First-principles data

compound	space group	method	result
Mg2ZnTeO6	R3	r²SCAN	rms atomic displacement of magnesium per Cartesian direction at 298 K 0.074 Å; rms atomic displacement of zinc per Cartesian direction at 298 K 0.084 Å; rms atomic displacement of tellurium per Cartesian direction at 298 K 0.055 Å; rms atomic displacement of oxygen per Cartesian direction at 298 K 0.074 Å
Ca2ZrSe4	Pbam	r2SCAN+rVV10	rms atomic displacement of calcium per Cartesian direction at 298 K 0.122 Å; rms atomic displacement of zirconium per Cartesian direction at 298 K 0.123 Å; rms atomic displacement of selenium per Cartesian direction at 298 K 0.098 Å
CoGaB2O6	R-3, no. 148	r2SCAN+U	rms atomic displacement of cobalt per Cartesian direction at 298 K 0.047 Å; rms atomic displacement of gallium per Cartesian direction at 298 K 0.056 Å; rms atomic displacement of boron per Cartesian direction at 298 K 0.060 Å; rms atomic displacement of oxygen per Cartesian direction at 298 K 0.062 Å
M'-type erbium tantalate	-	r²SCAN	rms atomic displacement of erbium per Cartesian direction at 298 K 0.062 Å; rms atomic displacement of tantalum per Cartesian direction at 298 K 0.055 Å; rms atomic displacement of oxygen per Cartesian direction at 298 K 0.075 Å
Pb2As2O5	P2_1/c, no. 14	r²SCAN	rms atomic displacement of lead per Cartesian direction at 298 K 0.114 Å; rms atomic displacement of arsenic per Cartesian direction at 298 K 0.105 Å; rms atomic displacement of oxygen per Cartesian direction at 298 K 0.130 Å
IrPS	P213	r²SCAN	rms atomic displacement of iridium per Cartesian direction at 298 K 0.045 Å; rms atomic displacement of phosphorus per Cartesian direction at 298 K 0.052 Å; rms atomic displacement of sulfur per Cartesian direction at 298 K 0.054 Å
SrAl2TeO6	C2/c	r²SCAN	rms atomic displacement of strontium per Cartesian direction at 298 K 0.084 Å; rms atomic displacement of aluminum per Cartesian direction at 298 K 0.073 Å; rms atomic displacement of tellurium per Cartesian direction at 298 K 0.075 Å; rms atomic displacement of oxygen per Cartesian direction at 298 K 0.094 Å
AgSm3SiS7	P6_3, no. 173	r²SCAN	rms atomic displacement of silver per Cartesian direction at 298 K 0.105 Å; rms atomic displacement of samarium per Cartesian direction at 298 K 0.086 Å; rms atomic displacement of silicon per Cartesian direction at 298 K 0.080 Å; rms atomic displacement of sulfur per Cartesian direction at 298 K 0.088 Å